First-principles data

When an ordered monolayer of the carboxylic acid C3H6O2 (R-COOH → RCOO* + ½ H2, R = ethyl) on bare Ni(111) substrate (5.5 molecules per square nanometre, with 2 in the computational cell) is calculated with r2SCAN+rVV10 on rev-vdW-DF2 geometries (remark: not checked against measurements; uncertain by about 0.2 μB), the change in spin moment of the ferromagnetic slab upon adsorption is 0.0 μB per molecule.
When an ordered monolayer of the amine C10H6F17N (R-NH2 → RNH2*, R = 1H,1H,2H,2H-perfluorodecyl) on bare Co(0001) substrate (2.72 molecules per square nanometre, with 1 in the computational cell) is calculated with BEEF-vdW on rev-vdW-DF2 geometries (remark: not checked against measurements; uncertain by about 0.2 μB), the change in spin moment of the ferromagnetic slab upon adsorption is -0.2 μB per molecule.